First-principles data

Crystal & Space group & Theory & Remark & Result \\
\hline
Mn3Co & P4/mmm & DFT (PBEsol) & doubtful & elastic stiffness constant C$_{12}$ 137.4 GPa; elastic stiffness constant C$_{13}$ 160.9 GPa; elastic stiffness constant C$_{33}$ 285.2 GPa; elastic stiffness constant C$_{44}$ 145.6 GPa; largest on-site spin moment 2.439 μ_B; VRH Poisson's ratio 0.275 \\
NbRhCoGa & F$\bar{4}$3m & DFT (PBEsol) & - & elastic stiffness constant C$_{12}$ 200.6 GPa; elastic stiffness constant C$_{44}$ 104.8 GPa; largest on-site spin moment 1.374 μ_B; VRH Poisson's ratio 0.379 \\